compound, symmetry, case, functional, result
Al4C, R-3m, -, PBE, ΔHf 0.34 eV/atom
LiBiCl4, C2/m, "2D sheet, 1L nanosheet", RPBE+D3, conduction band minimum below the vacuum level 4.34 eV
MgCd2ZnS4, P3m1, "(11-20) surface, 6.0 Å film", PBEsol, calculated smallest direct gap 2.358 eV
TiVGe2, Imm2, -, PBEsol, density of states within about 0.2 eV of the Fermi energy 0.688 states/eV per atom; average band velocity magnitude at EF 3.561 10⁵ m/s; modulus of rigidity (Hill average) 36.90 GPa; E_VRH 101.9 GPa; Poisson's ratio (Voigt–Reuss–Hill average) 0.381; longitudinal acoustic velocity (polycrystalline average) 5.307 km/s